Calculated properties

Q: What does r²SCAN+D3(BJ)-ATM give for the Br_I defect (site 1 of 2) in a sheet of ZrI2 (1 in 24)?
A: The substitution energy is -0.5 eV.